ilmenite TiFeO<sub>3</sub> in R-3, rhombohedral, (0001)-plane biaxial strain: +3% by vdW-DF-C09 → magnetization M 0.80 μB per atom
tetragonal Sr<sub>2</sub>TiMnO<sub>6</sub> in P4/mmm, tetragonal, ε_[100] = +1%, uniaxial by LAK (remark: not the ground state) → magnetization M 0.30 μB per atom
trigonal Na<sub>13</sub>AgNi<sub>2</sub>O<sub>9</sub> in P3, trigonal by r2SCAN → magnetization M 0.16 μB per atom
orthorhombic TaCrN<sub>2</sub> in Pmm2, orthorhombic, in the TaWN<sub>2</sub> lattice by r2SCAN → magnetization M 0.37 μB per atom